r²SCAN run on (0001) Sn3In3Y10 surface in P-62m, top layer Y3Sn3, then 2 Y finished: electron work function = 3.96 eV
r²SCAN run on (10-11) Sn3Sc5Si surface in P63/mcm, top layer Sc2Si, then Sn finished: electron work function = 3.44 eV
r²SCAN run on open-framework silicon (Si24) in Cmcm, (010) surface plane, top layer Si, then Si and Si finished: electron work function = 5.02 eV [experiment: Si (Fd-3m): work function = 4.8 eV]
r2SCAN+rVV10 run on (10-11) Y4Se2S surface in R-3m, top layer half a layer of S, then Y finished: electron work function = 3.20 eV
r²SCAN run on (110) InPd3 surface in Pm-3m, top layer PdIn, then 2 Pd finished: electron work function = 4.43 eV
r²SCAN run on (100) AlPd2 surface in Pnma, top layer Pd, then Pd and Al finished: electron work function = 4.29 eV
r²SCAN run on (0001) ZnAg2MgY4 surface in R-3m, top layer Y, then Zn finished: electron work function = 2.76 eV
r2SCAN+rVV10 run on (100) tantalum tetratelluride surface in P4/mcc, top layer Te, then Te and Ta finished: electron work function = 4.86 eV
r2SCAN+rVV10 run on (01-1) C45H27EuO6 surface in P1, top layer H (out of H3C), then H, C, C (out of 3 C), H, HC (out of H2C) and HC finished: electron work function = 4.24 eV
r²SCAN run on (110) rock salt yttrium monosulfide surface, top layer half a layer of YS, then YS finished: electron work function = 2.20 eV
r2SCAN+rVV10 run on (211) La3PbI3 surface in I4132, top layer I (out of La3PbI3), then half a layer of La4I4, PbLa3I2 (out of La3PbI3) and Pb2La2I2 finished: electron work function = 2.79 eV
r²SCAN run on SrGaAl in P-6m2, (10-10) surface, ending in half a plane of Sr over Al finished: electron work function = 2.68 eV
r2SCAN+rVV10 run on (100) ordered AgTe1.5S0.5 surface in Cc, top layer Ag, then Ag0.5Te (out of AgTe) and Te2S finished: electron work function = 4.93 eV
r²SCAN run on Y4AlN3 in P63/mmc, (10-10) surface, ending in Y2AlN2 over Y4N2 finished: electron work function = 3.40 eV
r²SCAN run on (10-11) TiP-type zirconium monophosphide surface, top layer Zr, then P finished: electron work function = 3.09 eV
r²SCAN run on (110) Al8Fe4Dy surface in I4/mmm, top layer 2 Al, then 2 Al and 2 Fe finished: electron work function = 4.05 eV
r²SCAN run on (100) RuGd2B6 surface in Pbam, top layer B, then B (out of GdB) and B finished: electron work function = 4.66 eV
r²SCAN run on (001) Zn4Ca5 surface in C2/m, top layer Ca, then CaZn finished: electron work function = 2.58 eV
r²SCAN run on (001) Zr8C3N2 surface in C2/m, top layer C, then 4 Zr finished: electron work function = 4.84 eV
r²SCAN run on (0001) PdMnGe surface in P-62m, top layer Pd3Ge2, then Mn3Ge finished: electron work function = 4.84 eV
r²SCAN run on (10-11) NiMn3Nb2 surface in P63/mmc, top layer Nb, then NbMn finished: electron work function = 4.08 eV
r²SCAN run on (10-11) PtBa surface in P63/mmc, top layer Ba, then Pt finished: electron work function = 2.32 eV
r2SCAN+rVV10 run on AgCuSnTe3 in P21/m, (001) surface, ending in CuTe over CuTe finished: electron work function = 5.08 eV
r²SCAN run on (211) VYB4 surface in Pbam, top layer VYB4, then VYB4 finished: electron work function = 3.90 eV